Calculated properties

Compound	Space group	System	Method	Remark	Result	lab value
CdPb₃Se₃Te	R3m, No. 160	-	HSE06	-	calculated electronic band gap 1.01 eV	-
ZrTaHf2	Fm-3m	-	RPA@r2SCAN	-	formation energy from the elements 0.19 eV atom⁻¹	-
In₃Al₄Sb₇ (indium aluminum antimonide)	R3m, No. 160	-	GGA-PBEsol	-	hole effective mass (harmonic mean over directions) 0.092 m₀; Hill-averaged shear modulus GH 25.10 GPa; Hill-averaged Young's modulus 64.25 GPa; elastic stiffness coefficient c11 86.45 GPa; elastic stiffness coefficient c12 31.86 GPa	-
MgCd2InPd6Si2	R3m	-	AM05	-	density of states N(E) averaged over approximately EF ± 0.4 eV 0.360 states/eV per atom	-
BaO₄S	Cmcm, No. 63	-	LDA	doubtful: it includes the strain energy of another functional's geometry	formation energy from the elements -2.60 eV atom⁻¹	BaO4S (Pnma): formation enthalpy = -1465 kJ/mol (298.15 K)
zircon-type AsO₄Sc	I4₁/amd, No. 141	-	GGA-PBEsol	-	formation energy from the elements -2.27 eV atom⁻¹	-
Hf7ZrO4	Cm	-	r²SCAN	-	mean Zr–neighbor distance (3 nearest neighbors) 2.291 Å; mean Hf–neighbor distance (3 nearest neighbors) 2.269 Å	-
CaNi3Al2	P6/mmm	at 2 GPa	r²SCAN	-	volume 14.6 Å³ per atom	-
Ta₂TiN₃ (tantalum titanium nitride)	Amm2, No. 38	-	SevenNet-0 (machine-learned potential)	-	bulk modulus K 319 GPa	-
CaPtWO₆ (calcium platinum tungsten oxide)	P312, No. 149	-	LDA	-	volume 12.4 Å³ per atom	-
NbRu2Al	Fm-3m	+1% uniaxial strain along [111]	r²SCAN	-	density of states N(E) averaged over approximately EF ± 0.2 eV 0.045 states/eV per atom; strain energy 1.468 meV/atom; uniaxial tensile stress (negative in compression) 3.195 GPa	-
Sr₂AuP (strontium gold phosphide)	Fm3̄m, No. 225	-	GGA-PBEsol	-	me* 0.13 m₀	-
ZrTi₂Te₆ (zirconium titanium telluride)	P3̄1m, No. 162	-	r2SCAN+D3(BJ)	-	formation energy from the elements -0.89 eV atom⁻¹	-
ZrWTi₂Si₄ (zirconium tungsten titanium silicide)	Pm, No. 6	-	WC	-	density of states N(E) averaged over approximately EF ± 0.2 eV 0.574 states/eV per atom	-
GeHfO₄	I4̄m2, No. 119	-	GGA-PBEsol	-	static εr 12.5	-
AlInN₅Sc₂Y	Cm, No. 8	-	r²SCAN	-	me* 0.44 m₀	-
Nb-Au-Al compound NbAuAl	P6̄m2, No. 187	constrained to the HfAuAl lattice	r²SCAN	-	minimum optical phonon frequency ω_min at the Γ point (imaginary modes negative) 68.39 cm^-1	-
Fr₂I₂K₂O	I4/mmm, No. 139	-	LDA	-	hole effective mass (harmonic mean over directions) 1.701 m₀	-
MgBeC₄ (magnesium beryllium carbide)	Cmmm, No. 65	-	PET-MAD-S 1.6 (machine-learned potential)	-	minimum optical phonon frequency ω_min at the Γ point (imaginary modes negative) -385.5 cm^-1	-
Pd-Au-Sn compound Pd₂Au₂Sn	I4/mmm, No. 139	-	HSE06	doubtful: it includes the strain energy of another functional's geometry	formation energy from the elements -0.37 eV atom⁻¹	-
Ca₂LaAgF₈ (calcium lanthanum silver fluoride)	I4/mmm, No. 139	-	GGA-PBEsol	-	me* 0.62 m₀	-
Ba₂BrH₂I	P4mm, No. 99	-	PET-MAD-S 1.6+D3(BJ) (machine-learned potential)	-	formation energy from the elements -1.70 eV atom⁻¹	-
MgBi₂O₆ (magnesium bismuth oxide)	P4₂/mnm, No. 136	(001) in-plane biaxial strain of -0.5%	GGA-PBEsol	doubtful	minimum optical phonon frequency ω_min at the Γ point (imaginary modes negative) 65.10 cm^-1	-
CdHgSSe	P3m1, No. 156	-	HSE06	-	formation energy from the elements -0.53 eV atom⁻¹	-